Calculated properties

TlBiTe2 [R-3m], (10-10) surface, 6.6 Å film by HSE03 (remark: doubtful: the step to a band edge, which was taken from another method's bands, may not hold here) => computed band gap 0.3 eV
In2AlPAs2 [Cm] by PET-MAD-S 1.6+D3(BJ) (machine-learned potential) => lowest zone-centre optic mode frequency (negative when imaginary) 63.18 cm⁻¹